{"compound": "Co3Fe8Ni", "space_group": "Pm-3m", "method": "PBEsol", "density of states within about 0.4 eV of the Fermi level [states/eV per atom]": 0.903, "spin polarisation near the Fermi level [%]": -51.07, "largest spin moment on one atom [μB]": 2.674}
{"compound": "HfO4Ti", "space_group": "F-43m", "system": "Hf-site Er (Er_Hf), 1 in 4", "method": "PBEsol", "substitution energy [eV]": 3.21}
{"compound": "calcium magnesium silicide (010)", "space_group": "Pnma", "system": "11.0 Å film", "method": "HSE06", "ionization energy [eV]": 3.59}
{"compound": "Bi2GeO5", "space_group": "Cmc2_1", "method": "PBE+D3(BJ)", "calculated widest gap near the Fermi level [eV]": 2.434, "calculated gap between filled and empty levels [eV]": 2.434, "measured": "Bi2GeO5 (orthorhombic, Cmc21): optical gap 3.35 eV (powder, nanostructure, from absorption edge near 370 nm, nanosheet microflowers, UV-vis diffuse reflectance)"}
{"compound": "BiGaO3", "space_group": "C2/m", "method": "HSE06@PBE", "calculated band gap [eV]": 2.69}
{"compound": "HfSSe", "space_group": "P21/m", "system": "sheet, 1 layer", "method": "WC", "ionization energy [eV]": 5.81}
{"compound": "Ca3BN3", "space_group": "P4/mmm", "system": "(110) surface, 12.5 Å film", "method": "HSE06@PBE", "ionization energy [eV]": 3.40}
{"compound": "Al3AsGaPSb2", "space_group": "Pm", "method": "PET-MAD-S 1.6 (machine-learned potential)", "bulk modulus [GPa]": 61}
{"compound": "BeBrI", "space_group": "Ima2", "method": "SevenNet-l3i5+D3(BJ) (machine-learned potential)", "volume [Å³/atom]": 28.9}
{"compound": "AuMg3", "space_group": "P6_3/mmc", "system": "Mg-site Cd (Cd_Mg) (11-fold site), under -0.8% of biaxial strain in the (0001) plane, 1 in 24", "method": "PW91", "density of states within about 0.4 eV of the Fermi level [states/eV per atom]": 0.290}
{"compound": "As2In6P3Sb (10-10)", "space_group": "P31m", "system": "19.2 Å film", "method": "PBE+D3(BJ)", "remark": "doubtful: it includes the strain energy of another functional's geometry", "surface energy [J/m2]": 0.66}
{"compound": "Si4TaTi (010)", "space_group": "Amm2", "system": "7.1 Å film", "method": "MACE-MPA-0 (machine-learned potential)", "surface energy [J/m2]": 2.12}